| Crystal | Symmetry | Method | Remark | Relative total energy (Ia-3 phase taken as zero) [meV/atom] |
|---|---|---|---|---|
| indium(III) oxide | P-4m2 | LDA | doubtful: it includes the strain energy of another functional's geometry | 363.5 |